orthorhombic CuO2 (Pbca) was studied in r2SCAN+U+rVV10, where its ΔEf equals -0.42 eV atom⁻¹.
orthorhombic Cs2NiTe3 (Cmcm) was studied in r2SCAN+rVV10, where its total magnetic moment per atom equals 0.00 μ_B/atom.
trigonal BSe3W (P-3m1) was studied in HSE06, where its theoretical minimum direct energy gap equals 2.09 eV and its theoretical Eg (with SOC) equals 1.58 eV.
Mg4Zn4P12ON24 (Cm) was studied in r2SCAN+rVV10, where its D_calc equals 3.44 g/cc, its E_compound − E_competing phases equals 83 meV per atom and its E_coh per atom equals 4.67 eV atom⁻¹.
Within r2SCAN, monoclinic CoFe5Ge6 (P2/m) is found to have a volume of 14.5 Å³/atom.
Within r2SCAN, the (001) facet of orthorhombic GaInO3 (Pna2_1) (remark: may be polar) is found to have a surface energy of 1.51 J/m^2.
Within r2SCAN, Sr3S2F2 (I213) is found to have a volume of 26.4 Å³/atom.
triclinic O4RbTi2 (P-1) was studied in r2SCAN, where its G-modulus equals 35 GPa and its Young's modulus of elasticity equals 93 GPa.
The (011) facet of orthorhombic CuGaTe4Zn2 (P222_1) was studied in r2SCAN, where its surface energy equals 0.34 J/m^2.
Within HSEsol, monoclinic Cd7Mg16S16Se8Sn (Pm) is found to have a theoretical Eg (with SOC) of 1.89 eV, a D_calc of 3.47 g/cc and an E_compound − E_competing phases of 83 meV per atom.
Within RPBE, tetragonal DyFeSi (P4/nmm) (compare: mixture) (remark: 4f levels left out) is found to have a V_RPBE of 18.09 Å³/atom and a ΔEf (RPBE) of -0.593 eV atom⁻¹.
The (1-10) facet of triclinic CuLu3O6 (P-1) was studied in r2SCAN+U+rVV10, where its surface energy equals 1.23 J/m^2.